Crystal & Space group & Case & lab value & Theory & Remark & Result \\
\hline
monoclinic Co2GeSi & P21 & (100) in-plane biaxial strain of -2.4% & - & PBE & - & energy relative to the unstrained cell 14.31 meV/atom; mean in-plane stress, positive in tension -8.285 GPa \\
orthorhombic In5AlAs4N2 & Pmm2 & - & - & optB88-vdW & - & density of states within about 0.4 eV of the Fermi level 0.073 states/eV per atom \\
tetragonal BaMnSb2 & I4/mmm & (001) in-plane biaxial strain of -1% & - & HSE06 & - & net magnetic moment 0.00 μB per atom \\
NbAs & I41md & +2.4% uniaxial strain along [001] & - & SevenNet-l3i5 (machine-learned potential) & - & lowest optical phonon at the zone centre (negative if imaginary) 126.5 cm⁻¹ \\
Na2V4O9 & C2/m & - & - & r2SCAN & - & largest spin moment on one atom 1.110 μB \\
rhombohedral LiVO2 & R-3m & under uniaxial strain of -3% in the [0001] direction, other dimensions fixed & - & PBEsol & without LO-TO splitting & highest zone-center phonon frequency 629 cm⁻¹ \\
RbPbI2Br & Pmmm & - & - & PBEsol & - & volume 43.1 Å³ per atom \\
Mn4Co8AlSi3 & R-3m & - & - & PBE & - & calculated gap between filled and empty bands at the mesh's k-points, which can be wider than the band gap (0 if under 0.1 eV) 0.00 eV \\
GaAlNSb & Pmm2 & - & - & revPBE & doubtful: it includes the strain energy of another functional's geometry & formation energy -0.04 eV per atom \\
Re2S3Se & P3m1 & - & - & LDA & - & density of states within about 0.2 eV of the Fermi level 0.756 states/eV per atom \\
GaAl3B2As6 & Cm & - & - & PET-OMat-S (machine-learned potential) & - & volume 20.1 Å³ per atom \\
fluorite-type cobalt disilicide & Fm-3m & pressurized to 4 GPa & - & WC & - & density of states within about 0.2 eV of the Fermi level 0.329 states/eV per atom; mean Fermi velocity 7.734 10⁵ m/s \\
rock-salt titanium nitride & Fm-3m & - & - & PBEsol & without LO-TO splitting & highest zone-center phonon frequency 535 cm⁻¹ \\
Bi2S3 & R-3m & -1.5% biaxial strain in the (0001) plane & - & rev-vdW-DF2 & - & lowest optical phonon at the zone centre (negative if imaginary) 42.94 cm⁻¹ \\
orthorhombic Ti2N2O & Cmc21 & (010) in-plane biaxial strain of +0.75% & - & PBEsol & - & volume 16.3 Å³ per atom \\
monoclinic GeSiO4 & P21/c & - & - & rigid-ion Morse (force field) & - & volume 8.9 Å³ per atom \\
trigonal YLuO3 & P3m1 & - & - & PBEsol & - & calculated smallest direct gap 4.161 eV \\
orthorhombic LiNb2O5 & Cmmm & - & - & optB88-vdW & - & volume 12.4 Å³ per atom \\
orthorhombic WTiSi2 & Pmc21 & -2% [001] uniaxial strain & - & MACE-MPA-0 (machine-learned potential) & doubtful: it relaxed to a cell whose proportions differ from the given one's by over 8% & energy relative to the unstrained cell 2.235 meV/atom; uniaxial stress, positive in tension -2.563 GPa \\
CdSc2SnO6 & P-6m2 & at 6 GPa & - & r2SCAN & - & volume 12.6 Å³ per atom \\
triclinic Na2CrI6O18 & P-1 & - & - & r2SCAN & - & largest spin moment on one atom 2.060 μB \\
CsAgF3 perovskite & I4/mcm & - & - & r2SCAN & doubtful: it includes the strain energy of another functional's geometry & formation energy -2.09 eV per atom \\
orthorhombic LiNiPtO4 & Pmc21 & - & - & PBE+U & - & volume 10.5 Å³ per atom \\
rhombohedral Cu2InAlO4 & R-3m & - & - & MACE-MPA-0 (machine-learned potential) & without LO-TO splitting & highest zone-center phonon frequency 709 cm⁻¹ \\
cubic Al2Ni & Fm-3m & - & - & EAM (force field) & - & elastic constant C11 122.0 GPa; elastic constant C12 81.53 GPa; elastic constant C44 -4.32 GPa \\
rhombohedral CaGa2As2 & R-3m & under uniaxial strain of +2% in the [11-20] direction, other dimensions fixed & - & PBE & - & energy relative to the unstrained cell 2.885 meV/atom; uniaxial stress, positive in tension 2.056 GPa \\
tin monoxide & - & two-dimensional structure & - & LDA & - & ionization potential 5.75 eV \\
Nb2CAs MAX phase & P63/mmc & +2.4% biaxial strain in the (0001) plane & unstrained Nb2CAs (MAX phase, P63/mmc): a = 3.31, c = 11.9 Å; unstrained Nb2CAs (P63/mmc): density = 8.025 g/cm³ (theoretical density from lattice parameters) & r2SCAN & - & lattice constant a 3.425 Å; lattice constant c 11.65 Å; density 7.650 g/cm³; mean distance to the nearest neighbour 2.367 Å; shortest distance from As to its first shell of neighbours 2.687 Å; longest distance from As to its first shell of neighbours 2.687 Å \\
orthorhombic MoGeSi & Pnma & (001) in-plane biaxial strain of -1.2% & - & PBEsol & - & longest distance from Ge to its first shell of neighbours 2.945 Å; strain normal to the (001) plane 0.596 % \\
monoclinic Na2TaNbO6 & C2 & - & - & revPBE & doubtful: it includes the strain energy of another functional's geometry & formation energy -2.41 eV per atom \\
orthorhombic CuAl4 & Ccce & pressurized to 10 GPa & - & r2SCAN & - & calculated band gap 0.00 eV \\
CuRh2Se4 & Fd-3m & at 20 GPa & - & r2SCAN & - & density of states within about 0.4 eV of the Fermi level 0.390 states/eV per atom \\